Within HSE06 hybrid DFT, orthorhombic CsBa2TaO5 [Immm, orthorhombic] (on the lattice of RbBa2TaO5) is found to have a calculated smallest valence-to-conduction band gap at the same k-point of 4.711 eV. trigonal TlCdInCl6 [P312, trigonal] (on the lattice of TlHgInCl6) was studied in r2SCAN meta-GGA, where its calculated smallest valence-to-conduction band gap at the same k-point equals 3.739 eV. Within r2SCAN meta-GGA, SnI3 [C2/m] is found to have a calculated smallest valence-to-conduction band gap at the same k-point of 2.048 eV. Ba2Nb2O7 [C2/m] (-1.5% uniaxial strain along [010]) was studied in HSE06 hybrid DFT, where its calculated smallest valence-to-conduction band gap at the same k-point equals 5.827 eV.